Simulation summary

Q: What does DFT (r2SCAN) give for ScAg<sub>2</sub>NaCl<sub>6</sub> in R-3 (+2% uniaxial strain parallel to [1-100])?
A: The total energy per atom referenced to zero strain is 0.813 meV per atom and the σ<sub>uniaxial</sub> (tensile > 0) is 0.553 GPa.

Q: What does DFT (r2SCAN) give for kesterite Cu2ZnSnSe4 in I-4 (+3% shear strain between [110] and [001])?
A: The total energy per atom referenced to zero strain is 2.430 meV per atom and the τ<sub>shear</sub> is 1.120 GPa.

Task: estimate the Stillinger-Weber (force field) result for zinc-blende CdTe ([001], [110] shear strain component = +1.5%).
Answer: total energy per atom referenced to zero strain 0.429 meV per atom and τ<sub>shear</sub> 0.266 GPa

Q: What does DFT (r2SCAN) give for SnIn<sub>2</sub>AgAu<sub>2</sub> in P-4m2 (-1.5% equibiaxial strain in (001)) (remark: doubtful)?
A: The total energy per atom referenced to zero strain is 1.132 meV per atom.

Q: What does DFT (r2SCAN) give for W<sub>5</sub>Mo<sub>4</sub> in P-3m1 ([1-100], [0001] shear strain component = +4.5%) (remark: doubtful)?
A: The total energy per atom referenced to zero strain is 15.29 meV per atom.

Task: estimate the MACE-MPA-0 (machine-learned potential) result for Bi<sub>2</sub>Sc<sub>6</sub>SbS<sub>3</sub> in C2/m (+1.6% uniaxial strain parallel to [010]).
Answer: total energy per atom referenced to zero strain 1.279 meV per atom and σ<sub>uniaxial</sub> (tensile > 0) 1.191 GPa

Q: What does DFT (PBEsol) give for SiC in Imm2 (+0.8% equibiaxial strain in (100))?
A: The total energy per atom referenced to zero strain is 2.270 meV per atom and the mean in-plane normal stress in the tension-positive convention is 4.214 GPa.

Q: What does SevenNet-l3i5 (machine-learned potential) give for ZrSc<sub>2</sub>N<sub>3</sub> in Immm (-0.5% uniaxial strain parallel to [010])?
A: The total energy per atom referenced to zero strain is 0.352 meV per atom and the σ<sub>uniaxial</sub> (tensile > 0) is -1.941 GPa.

Q: What does DFT (LDA) give for BiAg<sub>2</sub>AsO<sub>6</sub> in C2 (+2.4% uniaxial strain parallel to [100])?
A: The total energy per atom referenced to zero strain is 3.312 meV per atom and the σ<sub>uniaxial</sub> (tensile > 0) is 3.368 GPa.

Task: estimate the SevenNet-0 (machine-learned potential) result for ordered Ge<sub>0.25</sub>Sn<sub>0.625</sub>Si<sub>0.125</sub> in Cmm2 (+1.5% equibiaxial strain in (001)).
Answer: total energy per atom referenced to zero strain 2.901 meV per atom and mean in-plane normal stress in the tension-positive convention 0.930 GPa

Q: What does vdW-DF3-opt2 give for lonsdaleite Ge (+1% uniaxial strain parallel to [1-100])?
A: The total energy per atom referenced to zero strain is 0.684 meV per atom and the σ<sub>uniaxial</sub> (tensile > 0) is 1.054 GPa.

Task: estimate the DFT (PBEsol) result for Sr2GeO4 in Ama2 (-2% biaxial strain in the (010) plane).
Answer: total energy per atom referenced to zero strain 3.857 meV per atom and mean in-plane normal stress in the tension-positive convention -2.003 GPa

Task: estimate the rev-vdW-DF2 result for r-BN (+0.75% equibiaxial strain in (0001)).
Answer: total energy per atom referenced to zero strain 3.242 meV per atom and mean in-plane normal stress in the tension-positive convention 7.825 GPa

Task: estimate the EAM (force field) result for TiAl2 in Cmmm (+6.75% shear strain between [100] and [001]).
Answer: total energy per atom referenced to zero strain 18.00 meV per atom and τ<sub>shear</sub> 5.123 GPa

Q: What does DFT (PBEsol) give for LiCsGeF<sub>6</sub> in P312 (-1.5% equibiaxial strain in (0001))?
A: The total energy per atom referenced to zero strain is 1.229 meV per atom and the mean in-plane normal stress in the tension-positive convention is -0.803 GPa.

Q: What does DFT (PBEsol) give for zinc-blende BP (+2% strain along the [110] axis, no transverse cell relaxation)?
A: The total energy per atom referenced to zero strain is 5.456 meV per atom and the σ<sub>uniaxial</sub> (tensile > 0) is 7.572 GPa.